crystal & symmetry & method & remark & top optical phonon [cm⁻¹] \\
\hline
Nb3SeS5 & R3 & rVV10 & without LO-TO splitting & 367 \\